Calculated properties

- amorphous SiO2 surface with a free OH density of 1.4 nm⁻², one impact of a neutral 50 eV Ar atom, 30° from the surface normal, b = 1.65 Å from O (0.6 Å below top) and b = 1.90 Å from Si (1.2 Å below top), T_slab = 0 K, depth below the uppermost host atom, negative above: r2SCAN molecular dynamics (remark: one trajectory, not a mean; a learned potential made the glass) projectile KE after 0.8 fs 50.02 eV, projectile KE after 5 fs 49.91 eV, projectile KE after 9.2 fs 49.21 eV, projectile KE after 13.5 fs 46.93 eV, projectile KE after 17.8 fs 44.55 eV, projectile KE after 22.3 fs 44.17 eV
- gaseous Pd(allyl)F, name: (allyl)fluoropalladium: binary-encounter-Bethe (BEB) theory on G0W0 levels//ωB97X-D3(BJ) (remark: not checked against measurements) electron-impact ionization rate constant (Maxwellian EEDF, Te = 2 eV) 3.9e-16 m³/s, electron-impact ionization rate constant (Maxwellian EEDF, Te = 3 eV) 3.1e-15 m³/s, electron-impact ionization rate constant (Maxwellian EEDF, Te = 5 eV) 2e-14 m³/s, electron-impact ionization rate constant (Maxwellian EEDF, Te = 10 eV) 1e-13 m³/s
- SiH3Cl adsorbed on Ru/Si-terminated CsCl-type RuSi(110) precovered with 3.1 PF3 per nm², 0.97 nm² cell: r2SCAN+rVV10//rev-vdW-DF2 (remark: the same calculation in rev-vdW-DF2 missed its lab check on clean surfaces; it may split as it lands; an adsorbed state may be short-lived) adsorption energy difference from the bare surface (positive if weaker) 0.42 eV
- tetragonal Ru2Al3 in I4/mmm, W incorporated on the Ru sublattice, rich limits from the elemental reference phases or the onset of spontaneous vacancy formation, neglecting secondary compound phases: RPBE on r2SCAN geometries (remark: not checked against measurements) heat of solution of bulk tungsten at the Ru-rich limit 2.34 eV, heat of solution of bulk tungsten at the Al-rich limit 0.66 eV
- GaAs (F-43m) with Tl on 1.56% of the Ga sites (3.4×10²⁰ cm⁻³), periodic array of neutral dopants, at the undoped r2SCAN lattice, no spin-orbit coupling: LAK on r2SCAN geometries (remark: not checked against measurements) electron–dopant coupling strength (RMS matrix element × cell volume, Δk = 0.96 Å⁻¹, 0.43 eV from the CB edge) 10 eV Å³
- hexagonal Ru in P6_3/mmc, random distribution of W on the Ru sublattice, 3.1 defects per 100 lattice sites, static lattice, directionally averaged: r2SCAN + Kubo-Greenwood on PBEsol geometries ρ_res 4.7 μΩ-cm, specific residual resistivity of the defects ρ0/c 1.5 μΩ cm per % of sites
- amorphous In-Ga-O with In:Ga = 1:2, O atom (neighbours Ga at 1.82 Å (which has 4 O), Ga at 2.07 Å (6 O), In at 2.12 Å (6 O)), defect-free, melt-quenched sample 2, broadened by 1 eV, energy scale aligned to the experimental peak of ZnO: LAK with a full core hole on r2SCAN geometries (remark: not checked against measurements; a learned potential made the glass) cross section at the 1st of 3 maxima in the O K-edge NEXAFS spectrum 0.85 Mb, σ_peak (O K-edge, 2nd of 3 peaks) 0.92 Mb, O K-edge XANES peak cross-section (peak 3 of 3) 0.80 Mb
- an O vacancy with added F near the interface of amorphous HfO2 on amorphous SiO2, 5.5 Å into the amorphous SiO2 from interface 1: HISS (remark: one site in one model; shallow levels aren't counted) energetically favored charge state with the Fermi level at the top of the valence band of amorphous HfO2 1 e, charge state of lowest formation energy at the conduction band minimum of amorphous HfO2 -1 e
- amorphous InGaZnO4 surface at a coverage of 6.9 OH per nm², N atom (bonded to 2 C and Zr, and to Ga of the surface; N-C 1.47 to 1.48 Å, N-Zr 2.26 Å, N-surface Ga 2.07 Å) of intact adsorbed ZrCp(NMe2)3, coverage 0.86 × 10¹⁴ cm⁻²: r2SCAN ΔSCF on r2SCAN+rVV10 geometries (remark: not checked against measurements; one small patch, and a learned potential made the glass; the surface is metastable, as it has a lower form; at best metastable, as a reacted form is lower) nitrogen 1s core-level binding-energy shift relative to gas-phase CpZr(NMe2)3 N bonded to 2 C and Zr, averaged over 3 atoms 1.00 eV, initial-state part of the N 1s shift (relative to N bonded to 2 C and Zr in gaseous ZrCp(NMe2)3, a mean over 3 such atoms) 1.95 eV, final-state (screening) part of the N 1s shift (relative to N bonded to 2 C and Zr in gaseous ZrCp(NMe2)3, a mean over 3 such atoms) -0.95 eV
- HfZrO4 in Pc, complex formed by La incorporated on the Zr sublattice and Si incorporated on the Hf sublattice, polar orthorhombic phase, Hf and Zr in alternate (001) planes, charge 0, spin 1/2, about C1 symmetry, nucleus: O with 1 Hf at 1.99 Å, 1 Zr at 2.05 Å and 1 O at 2.19 Å, with the most spin: HSE06 (remark: a lower, rearranged state exists) spin-up minus spin-down p occupation in the atom's PAW sphere 0.509 electrons
- 4H-SiC in P63mc, Hg on Si's site, 4H polytype, charge 0, spin 1, on the hexagonal site of Si, about Cs symmetry, nucleus: C with 4 Si at 1.88 to 1.89 Å, 2.88 Å from the atom with the most spin, mean of 2 alike: HSE06 carbon-13 contact hyperfine coupling 7.34 MHz, b(¹³C) (where A∥ = a + 2b) 2.50 MHz, integrated spin magnetization in the atom's Voronoi volume 0.045 electrons, l = 0 projected spin population in the atom's PAW sphere 0.003 electrons, spin-up minus spin-down p occupation in the atom's PAW sphere 0.026 electrons
- gaseous GaHF, name: fluorohydridogallium: G0W0@ωB97X-D3(BJ)//ωB97X-D3(BJ) (remark: not checked against measurements) negative of the energy of occupied level 1 relative to vacuum, counted from the highest, degenerate levels grouped 9.0 eV, negative of the energy of occupied level 2 relative to vacuum, counted from the highest, degenerate levels grouped 12.7 eV, negative of the energy of occupied level 3 relative to vacuum, counted from the highest, degenerate levels grouped 13.5 eV, negative of the energy of occupied level 4 relative to vacuum, counted from the highest, degenerate levels grouped 13.9 eV, negative of the energy of occupied level 5 relative to vacuum, counted from the highest, degenerate levels grouped 14.3 eV, negative of the energy of occupied level 6 relative to vacuum, counted from the highest, degenerate levels grouped 15.8 eV